DFT results

BaNbP2O8 (P-3m1) (+2.25% shear strain between [0001] and [1-100]) was studied in DFT (r2SCAN), where its strain energy per atom equals 0.860 meV/atom and its τ_shear equals 0.821 GPa.
Hg₄CdZnS₂Se₄ (Cm, no. 8) (+4.5% biaxial (100) strain at constant perpendicular cell length) was studied in DFT (r2SCAN), where its strain energy per atom equals 36.99 meV/atom and its mean in-plane stress (negative in compression) equals 4.481 GPa.
Within DFT (r2SCAN), Hg₂PdK₂Cl₈ (C2/m, no. 12) (+1.5% (100) biaxial strain) is found to have a strain energy per atom of 0.584 meV/atom and a mean in-plane stress (negative in compression) of 0.382 GPa.
Within PET-OMat-S (machine-learned potential), NiPtCo₂ (P4/mmm, no. 123) (-0.8% (001) biaxial strain) is found to have a strain energy per atom of 1.489 meV/atom and a mean in-plane stress (negative in compression) of -2.489 GPa.